Calculated properties

DFT-HSE06 gives a tungsten atom occupying a hafnium lattice site in HfO2 (hafnium oxide) in Pca21 (lowest formation energy configuration for each q) (remark: the supercell may bias an open shell's anisotropy; not checked against measurements) a change in defect formation energy at -1.5% volumetric strain under hydrostatic deformation, charge state 0 of -52 meV, a change in defect formation energy at +1.5% volumetric strain under hydrostatic deformation, charge state 0 of 53 meV, a change in defect formation energy at -2% biaxial strain in the (001) plane for charge state 0 of -109 meV, a change in defect formation energy at +2% biaxial strain in the (001) plane for charge state 0 of 95 meV, a formation energy change ΔE_form of the defect in charge state 0 (uniaxial stress ∥ [100], -1% strain) of -24 meV and a formation energy change ΔE_form of the defect in charge state 0 (uniaxial stress ∥ [100], +1% strain) of 21 meV. DFT-HSE06 predicts that an oxygen atom occupying a carbon lattice site paired with a boron atom occupying a silicon lattice site in 3C-SiC in F-43m (lowest formation energy configuration for each q) (remark: not checked against measurements) has a formation energy change ΔE_form at the VBM for defect charge +1 and a -1.5% hydrostatic change in cell volume of -147 meV, a formation energy change ΔE_form at the VBM for defect charge +1 and a +1.5% hydrostatic change in cell volume of 139 meV, a strain-induced change in formation energy of the defect in charge state +1 with the Fermi level at the valence band maximum, most favourable orientation, (001) biaxial strain of -2% of -197 meV, a strain-induced change in formation energy of the defect in charge state +1 with the Fermi level at the valence band maximum, most favourable orientation, (001) biaxial strain of +2% of 375 meV, an E_form(ε = -1%) − E_form(ε = 0), uniaxial σ ∥ [110], q = +1, EF = EV, lowest-energy orientation of -62 meV and an E_form(ε = +1%) − E_form(ε = 0), uniaxial σ ∥ [110], q = +1, EF = EV, lowest-energy orientation of 41 meV.